{"compound": "[CoF2(OH)(H2O)3](aq)", "system": "singlet with an octahedral ligand arrangement", "method": "ωB97M-V/SMD//B3LYP-D4 with no outer waters", "remark": "a closed shell was kept, though an open one is lower", "minimum Co–F Wiberg bond order": 0.37, "largest Co–F Wiberg bond order": 0.38, "Wiberg index for the cobalt–hydroxide bond": 0.58, "WBI_min(Co–OH2)": 0.23, "maximum Co–OH₂ Wiberg bond index": 0.32}